First-principles data

Crystal  Space group  System  Method  Remark  Result
YHOSe  P21/m  (010) surface, 13.8 Å film  GGA-PBEsol  -  ionization energy 4.87 eV
Zr5RuFe4(101) surface  P4/mmm  film thickness 9.3 Å  HSE  doubtful: it includes the strain energy of another functional's geometry  surface energy per unit area 1.84 J m⁻²
D03-ordered Fe3Al  -  Hg_{Al}, 1 out of 8  GGA-PBEsol  -  average DOS within approximately ±0.4 eV of the Fermi level 1.006 states/eV per atom; spin polarisation of the electronic states near the Fermi level -26.36 %; total spin moment ms of the cell 47.52 Bohr magnetons; maximum atom-resolved spin moment 2.432 Bohr magnetons
ThNCl(101) surface  P4/nmm  film thickness 10.5 Å  r²SCAN  -  electron affinity χ 1.80 eV
Cd2MgZn5Te8  Cm  -  RS-DDH  -  calculated energy band gap 1.83 eV
In8Te2Se3S3  Pm  V_{In}^{0} (site 4 of 8), vs. pure elements, 32 atoms/cell  HSE06+D3(BJ)  doubtful: it includes the strain energy of another functional's geometry  formation energy E_f 2.83 eV
Fe2ZnGa  P4/mmm  V_{Fe}^{0}, periodic cell with 32 atoms  r²SCAN  -  average nearest-neighbor outward relaxation at the defect site -0.020 angstrom; greatest distance moved by any host atom 0.046 angstrom
cubic SrTiO3  Pm-3m  Si_{O}, 1 out of 24  r²SCAN  -  average bond length at the dopant site (2 nearest neighbors) 2.279 angstrom; relative change in mean atomic volume 4.900 %
SnSi7  P2_1/m  Cu_{i}^{0}, Si-rich limit, 32-atom supercell  TM  doubtful: it includes the strain energy of another functional's geometry  formation energy E_f 0.94 eV
Fe2Pd3Ni  -  slab cut parallel to the (100) plane, thickness ≈ 12 Å, indexed as {112} in the underlying tetragonal cell, Mn substituted for the outermost Fe  GGA-PBEsol  -  average DOS within approximately ±0.2 eV of the Fermi level 0.799 states/eV per atom; spin polarisation of the electronic states near the Fermi level -54.89 %; maximum atom-resolved spin moment 4.012 Bohr magnetons
Zr2NbAu(110) surface  P4/mmm  film thickness 7.3 Å  HSE  doubtful: it includes the strain energy of another functional's geometry  surface energy per unit area 1.83 J m⁻²
CaMg5Cu2  Immm  (010) surface, 12.3 Å film  GGA-PBEsol  -  surface energy per unit area 0.83 J m⁻²
FrSbO3  R-3  N substituting for O, 1 in 18  GGA-PBEsol  -  a-axis lattice constant 5.423 angstrom; lattice parameter c 27.15 angstrom; average bond length at the dopant site (2 nearest neighbors) 2.105 angstrom; relative change in mean atomic volume 0.257 %
Na2CdPbO4  P2/m  V_{Na}^{0} (site 2 of 2), periodic cell with 32 atoms  EV93  -  total spin moment ms of the cell 1 Bohr magnetons; maximum atom-resolved spin moment 0.105 Bohr magnetons
MnRuNiGa(110) surface  F-43m  film thickness 8.3 Å  r²SCAN  -  net spin moment 1.06 Bohr magnetons per atom
LaZn2GaGe  Imm2  -  r2SCAN+SOC  doubtful: it includes the strain energy of another functional's geometry  formation energy from the elements -0.53 eV atom⁻¹
Li3Zn5Ag6  Amm2  -  r²SCAN  -  average distance from Zn to its 14 nearest neighbors 2.885 angstrom
Ir3Ni  Pmmm  V_{Ni}^{0}, Ir-rich limit, 32-atom supercell  TM  doubtful: it includes the strain energy of another functional's geometry  formation energy E_f 2.11 eV
K5H3F2  C2/m  -  GGA-PBEsol  -  Debye temperature from elastic constants 324.2 K
TiTaWAl(110) surface  P4mm  film thickness 6.9 Å  r2SCAN+SOC  -  average DOS within approximately ±0.2 eV of the Fermi level 0.828 states/eV per atom
Y2Rh3Au  R-3m  -  GGA-PBEsol  -  average DOS within approximately ±0.4 eV of the Fermi level 0.784 states/eV per atom
Pd2GeO6  C2/m  2D slab, 3L  r2SCAN+D3(BJ)  -  electron affinity χ 6.55 eV
In7N3P3As  Cm  Si_{In} (site 1 of 7), dopant: Si, 14.3%  r²SCAN  -  a-axis lattice constant 12.62 angstrom; lattice parameter b 3.903 angstrom; lattice parameter c 11.62 angstrom; ⟨dNN⟩ at the dopant site 1.744 angstrom; relative change in mean atomic volume -3.772 %
LiCd2GaTe4  I-42m  -  PET-MAD-S 1.6 (machine-learned potential)  -  bulk modulus B 33 GPa